DFT results

WSi2 (I4/mmm, no. 139), C11b-type, stress-relaxed [100] tensile test, constant hydrostatic P = 4 GPa, stress and strain referenced to the unstretched crystal at P / DFT-r2SCAN (remark: not checked against measurements; approximate; only a few wavevectors were tested) / σ_true at first loss of stability (by phonon softening) 40.3 GPa / relative elongation ΔL/L_0 at the first loss of stability 13.6 %
[MoO2(O2)(H2O)2](aq), roughly trigonal prismatic, singlet, ligand bound by 2 O; ligand, in any protonation state: peroxide / B3LYP-D4/C-PCM with no outer waters / max. harmonic vib. freq. 3790 cm⁻¹
Al in place of Hf paired with a vacancy of O at the head-to-tail 90° domain wall on (011) in polar orthorhombic (Pca21) Hf0.5Zr0.5O2, a twin that exchanges b and c, by the operation (a,c,b), cations ordered in planes that alternate along a, charge +1, defect at (0, 0, 0) and (0.25, -0.25, -0.25) of the non-polar parent's cell, 3-fold O site, one defect per 75 Å² of wall, wall moving with oxygen staying in its cation tetrahedron / r2SCAN on r2SCAN+rVV10 geometries (remark: not checked against measurements; the periodic cell distorts the wall's potential step; the wall slides freely from some places; only estimated from the clean wall's barrier; uncorrected for its images' field, which can attract the wall) / overall barrier to wall passage through the defect, lower-barrier direction 0.829 eV / largest overall uphill energy for the domain wall to get past the defect, harder of the two directions 0.829 eV
transition structure of the gas-phase HfI4 + B(OH)(OSiH3)2 → Hf(OB(OSiH3)2)I3 + HI reaction, singlet path; second reactant: a molecular model of boron's hydroxyl; surface modeled: silica / ωB97X-D3(BJ) (remark: another of the model's groups binds in the highest saddle, which may lie too low) / magnitude of the imaginary wavenumber 729 cm⁻¹ / hafnium–oxygen interatomic distance for the additional bond joining the reactants 2.31 Å / MBO(Hf–O) for the additional bond between reactants 1 and 2 0.31 / net charge of the first reactant fragment from Hirshfeld population analysis 0.02 e
adsorbed SiH3CH2CHCH2 on Ni–Si-terminated NiSi(010) (lattice constants ordered b < a < c) / optB88-vdW//rev-vdW-DF2 (remark: the same calculation in rev-vdW-DF2 missed its lab check on binding energies) / ΔG_ads (harmonic approximation, 200 °C, 10 Pa) -0.99 eV / ΔG_ads (harmonic approximation, 300 °C, 10 Pa) -0.67 eV / ΔG_ads (harmonic approximation, 400 °C, 10 Pa) -0.35 eV
B- and P-doped silica glass with B:P:Si = 3:2:14 (simulated as Si28B6P4O75), one H2O molecule, migration saddle point at a single cell's bottleneck, within a ring of 6 Si, 1 B, 1 P and 8 O, nearest atom of the unperturbed glass 2.13 Å from the center, H–O the shortest contact at 1.77 Å / r2SCAN+rVV10 (remark: the glass is a bond-switching model; a lower path may be missing) / net Bader charge on the molecule 0.01 e / r_max (longest bond in the molecule) 0.980 Å / Δr_max of the host atoms 0.40 Å / energy cost of deforming the glass 0.87 eV
Cl-terminated Ge(100)-(2×1), one Cl per dimer atom, etch step (*Ge)GeCl3 + *Ge-Cl → *Ge-*Ge + GeCl4(g), where the two that stay were already bonded before the step (GeCl4 leaving, with a neighbour's Cl; once the site has reacted with 2 HCl), cell area 1.28 nm² / RPBE//r2SCAN+rVV10 (remark: r2SCAN+rVV10 missed its lab check on barriers; includes the strain of a crowded layer) / energy barrier 0.38 eV / reverse barrier from the adsorbed products 0.68 eV
Cl adsorbed on clean Ni(111), coverage 9.6 nm⁻², reaction Cl(g) → Cl(surface), cell area 0.62 nm² / RPBE//r2SCAN+rVV10 (remark: r2SCAN+rVV10 missed its lab check; its electronic state is in doubt) / coverage-averaged reaction energy, 0 → this coverage -2.35 eV
surface reaction SiH4_ads → SiH3_ads + H_ads on Mo(110) with 8.9 × 10¹⁴ cm⁻² of preadsorbed Cl, A = 1.12 nm² / rev-vdW-DF2 (remark: this method missed its lab check on clean surfaces' barriers; the layer rearranges into a higher form than its reference, and a lower one may exist; the barrier may be far too high, as the top wasn't joined to the reactant; getting through the layer probably has a higher barrier; no saddle, as the path falls straight to the products) / ΔE from the separately adsorbed products to the top of the proposed path 0.26 eV / energy of the highest point on the proposed path relative to the gas-phase reactant 0.21 eV
monoclinic HfO2 (P21/c, no. 14), Ta_i center, charge +2, spin 1/2, about C1 symmetry, nucleus: O with 1 Ta at 2.10 Å and 3 Hf at 2.13 to 2.21 Å, 2.1 Å from the atom with the most spin / r2SCAN on HSE06 geometries / electric quadrupole interaction constant eQV_zz/h of O-17 1.99 MHz / spin density integrated over the atom's Voronoi cell 0.052 electrons
H interstitial close to the Si(001)/Si3N4 interface, bonded to 1 N (charge +1) or 1 Si (charge -1), 0.3 Å into Si from interface 2 / DFT-r2SCAN (remark: one site in one model; one charge is only metastable; the H stays a proton, with its electrons on the stack's own atoms; the same calculation in HSE06 missed its lab check) / ε(0/-1) − E_VBM, Si -0.01 eV
In2O3:Ga (Ia-3, 6.25% of In sites, [Ga] = 1.9×10²¹ cm⁻³), periodically repeated neutral dopants, site with 6 O neighbors and point symmetry -3, r2SCAN lattice constants of the pristine host, no SOC / LAK on r2SCAN geometries (remark: the same calculation in HSE06 missed its lab check; another form is close in energy, and other methods may prefer it) / theoretical bandgap shift upon doping, measured between the host-like band edges -0.056 eV
the gas-phase dissociation SnF(NH2)2⁻ → SnF(NH2) + NH2⁻ / ωB97M-V//ωB97X-D3(BJ) (remark: not checked against measurements) / energy change on dissociation at 0 K 3.03 eV
a-SiO2 (4.1 OH/nm²), reaction O-H* + Si(OH)(OtBu)3 → O-Si(OtBu)3* + H2O (Si(OH)(OtBu)3 = tris(tert-butoxy)(hydroxy)silane), supercell area of 1.45 nm² / r2SCAN+rVV10 (remark: one patch of a glass that a learned potential made; the slab has a lower form) / H–O separation at the saddle point for the bond that forms 1.07 Å / Si–O separation at the saddle point for the bond that forms 2.09 Å / O–H separation at the saddle point for the bond that breaks 1.39 Å / Si–O separation at the saddle point for the bond that breaks 1.80 Å / lower bound on the saddle-point imaginary frequency 405 cm⁻¹
aqueous cleavage of the Si-Si bond of SiH2(OH)-SiH2PH2 (a cluster model of phosphorus-doped silicon) by HF2⁻, 1 M etchant, 3 more waters treated explicitly, associative channel / DLPNO-CCSD(T)/CBS//B3LYP-D4 plus ωB97M-V/SMD solvation (remark: this method missed its lab check; the change with temperature is unreliable) / common logarithm of the transition-state theory (TST) rate per bond per second in 1 molar etchant at 80 °C 0.0
FeH2(CO)(g) dissociating to FeH2(g) and CO(g) / B2GP-PLYP-D3(BJ)//ωB97X-D3(BJ) (remark: not checked against measurements; a ground state's spin is unsure) / D_0 0.31 eV